Task: estimate the GGA-PBEsol result for an Au-on-Ni substitution (Au_Ni) (site 6 of 6) in orthorhombic Ni6Cu7Al (Amm2) (8.33% Au).
Answer: a-axis lattice constant 4.132 Å, cell length b 2.553 Å, length of lattice vector c 29.98 Å, average distance from the impurity site to the 12 nearest atoms 2.566 Å and relative change in volume per atom 2.518 %

Task: estimate the r²SCAN result for Sc substituting for Hf (site 3 of 3) in Hf5In (P4/mmm) (1 in 20).
Answer: a-axis lattice constant 3.133 Å, length of lattice vector c 13.64 Å, average distance from the impurity site to the 12 nearest atoms 3.168 Å and relative change in volume per atom 0.211 %

Task: estimate the r²SCAN result for a Ge-on-Ga substitution (Ge_Ga) in tetragonal NbAgGa2 (P4/mmm) (1 in 16).
Answer: a-axis lattice constant 4.142 Å, length of lattice vector c 3.776 Å, average distance from the impurity site to the 12 nearest atoms 2.852 Å and relative change in volume per atom 0.140 %

Q: What does r²SCAN give for a Nb-on-Cd substitution (Nb_Cd) in wurtz-stannite Ag2CdSiS4 (1 in 4)?
A: The a-axis lattice constant is 7.634 Å, the cell length b is 7.036 Å, the length of lattice vector c is 6.580 Å, the average distance from the impurity site to the 4 nearest atoms is 2.441 Å and the relative change in volume per atom is -0.692 %.

Task: estimate the r²SCAN result for a Br-on-Se substitution (Br_Se) (6-fold site) in tetragonal Ca6ZrSe8 (I4/mmm) (1 in 16).
Answer: a-axis lattice constant 8.320 Å, length of lattice vector c 11.77 Å, average distance from the impurity site to the 6 nearest atoms 3.038 Å and relative change in volume per atom -0.289 %

Q: What does GGA-PBEsol give for triclinic SnSi5C2Ge4 (P1)?
A: The a-axis lattice constant is 3.494 Å, the cell length b is 5.876 Å and the length of lattice vector c is 10.43 Å.

Q: What does r²SCAN give for orthorhombic MgHg4STe4 (Imm2)?
A: The a-axis lattice constant is 4.551 Å, the cell length b is 4.574 Å, the length of lattice vector c is 31.52 Å, the theoretical density is 6.929 g/cm^3, the average distance from each atom to its closest neighbor is 2.741 Å and the separation of the closest pair of atoms is 2.515 Å.

Task: estimate the r²SCAN result for RhCu (I41/amd).
Answer: a-axis lattice constant 3.704 Å and length of lattice vector c 7.426 Å

Q: What does r²SCAN give for hexagonal SrTiSn3 (P63/mmc)?
A: The a-axis lattice constant is 6.952 Å and the length of lattice vector c is 6.333 Å.

Task: estimate the r²SCAN result for Mo substituting for Cd in Cd2GeAs4 (Pnma) (1 in 8).
Answer: a-axis lattice constant 6.986 Å, cell length b 7.479 Å, length of lattice vector c 12.80 Å, average distance from the impurity site to the 4 nearest atoms 2.583 Å and relative change in volume per atom -3.911 %

Task: estimate the r²SCAN result for tetragonal V3Mo2Pd (P4/mmm).
Answer: a-axis lattice constant 3.078 Å and length of lattice vector c 9.080 Å

Q: What does r²SCAN give for an O-on-N substitution (O_N) (site 8 of 8) in monoclinic ScIn3Ga4N8 (Pm) (1 in 16)?
A: The a-axis lattice constant is 5.868 Å, the cell length b is 3.368 Å, the length of lattice vector c is 10.85 Å, the average distance from the impurity site to the 4 nearest atoms is 2.128 Å and the relative change in volume per atom is 1.056 %.

Q: What does r2SCAN+D3(BJ) give for trigonal TaSn3SSe7 (P3m1)?
A: The a-axis lattice constant is 3.723 Å and the length of lattice vector c is 24.77 Å.

Q: What does r²SCAN give for an Au-on-Pd substitution (Au_Pd) in orthorhombic PdSn5 (Fmmm) (1 in 4)?
A: The a-axis lattice constant is 9.402 Å, the cell length b is 9.461 Å, the length of lattice vector c is 13.91 Å, the average distance from the impurity site to the 8 nearest atoms is 2.950 Å and the relative change in volume per atom is 1.454 %.

Q: What does r²SCAN give for IrBi2O6 (Pc)?
A: The a-axis lattice constant is 8.776 Å, the cell length b is 5.219 Å, the length of lattice vector c is 5.233 Å and the interaxial angle β in the conventional cell is 106.2 °.

Q: What does GGA-PBEsol give for orthorhombic NpIr2Si2 (Cmme) (remark: not the ground state)?
A: The a-axis lattice constant is 5.771 Å, the cell length b is 5.773 Å and the length of lattice vector c is 9.816 Å.

Q: What does r²SCAN give for a Ti-on-Hf substitution (Ti_Hf) in tetragonal HfTaV2Ge2 (P4mm) (1 in 4)?
A: The a-axis lattice constant is 3.614 Å, the length of lattice vector c is 7.148 Å, the average distance from the impurity site to the 5 nearest atoms is 2.644 Å and the relative change in volume per atom is -1.076 %.

Q: What does GGA-PBEsol give for a Pt-on-Ni substitution (Pt_Ni) in cubic Mo7Ni (Im-3m) (1 in 4)?
A: The a-axis lattice constant is 6.201 Å, the average distance from the impurity site to the 8 nearest atoms is 2.750 Å and the relative change in volume per atom is 0.819 %.

Q: What does r²SCAN give for NiAs-type aluminum phosphide?
A: The a-axis lattice constant is 3.594 Å and the length of lattice vector c is 5.697 Å.

Task: estimate the r²SCAN result for a Mn-on-Cu substitution (Mn_Cu) in tetragonal Mg6LaCu2 (P4/mmm) (25% Mn).
Answer: a-axis lattice constant 4.381 Å, length of lattice vector c 10.41 Å, average distance from the impurity site to the 5 nearest atoms 2.776 Å and relative change in volume per atom 1.958 %

Q: What does r²SCAN give for a Co-on-Ru substitution (Co_Ru) in cubic TaRuNi4 (F-43m) (1 in 4)?
A: The a-axis lattice constant is 6.588 Å, the average distance from the impurity site to the 16 nearest atoms is 2.757 Å and the relative change in volume per atom is -0.488 %.

Task: estimate the GGA-PBEsol result for a (110)-oriented slab of Ta5Nb4Pt (about 9 Å thick ({110} on the underlying cubic axes)).
Answer: a-axis lattice constant 4.645 Å, cell length b 16.06 Å, average distance from each atom to its closest neighbor 2.728 Å and vertical distance between the top and bottom atoms 6.960 Å

Task: estimate the r²SCAN result for a Sn-on-Sb substitution (Sn_Sb) in rhombohedral Ca2BiSbO6 (R-3) (1 in 4).
Answer: a-axis lattice constant 5.862 Å, length of lattice vector c 14.16 Å, average distance from the impurity site to the 6 nearest atoms 2.063 Å and relative change in volume per atom -0.185 %

Task: estimate the r²SCAN result for LaYSeS (R3m).
Answer: a-axis lattice constant 4.079 Å and length of lattice vector c 20.57 Å